First-principles data

## NbKO3 [P4mm, No. 99]
PBEsol results
remark: doubtful: two programs disagree under PBEsol
softest optical mode frequency at q = 0 (negative if unstable): -112.6 cm-1

## ZnRh2NiC [P4/mmm]
HISS results
softest optical mode frequency at q = 0 (negative if unstable): 107.5 cm-1

## WTiV2S8 [Pmm2, No. 25]
r2SCAN+D3(BJ) results
softest optical mode frequency at q = 0 (negative if unstable): 28.95 cm-1

## Hg2Cu4SiGeS8 [Pm, No. 6], under uniaxial strain of +1% in the [100] direction, other dimensions fixed
CHGNet 0.3.0 (machine-learned potential) results
softest optical mode frequency at q = 0 (negative if unstable): 22.25 cm-1